Simulation summary

[r²SCAN] Ti5Ir3 [P4/mmm]: average net Bader charge per Ti atom = 1.09 e, average net Bader charge per Ir atom = -1.72 e